DFT results

monoclinic Tl2Sc2PaSe6 (C2/m, No. 12) by r²SCAN+rVV10 => Pa 5f-band center vs. VBM (occupied states) -1.07 eV, Se 4p electron count per atom (filled states) 4.6, Se 4p-band center vs. VBM (occupied states) -3.30 eV
triclinic CaLa4Cu6S10 (P-1, No. 2) by r²SCAN => C24 -3.3 GPa, C25 6.3 GPa, C26 0.5 GPa, C34 -2.4 GPa, C35 -4.0 GPa, C36 -6.4 GPa
tetragonal W2MnFe5B2 (P4/mbm, No. 127) by r²SCAN => W 5d PDOS at EF (states/eV/W atom) 0.48, Mn 3d PDOS at EF (states/eV/Mn atom) 0.75, Fe 3d PDOS at EF (states/eV/Fe atom) 0.84, B 2p PDOS at EF (states/eV/B atom) 0.11
tetragonal YPd2Sb2 (P4/nmm, No. 129) by r²SCAN => ρλ along the worst axis 27.1 ×10⁻¹⁶ Ω m²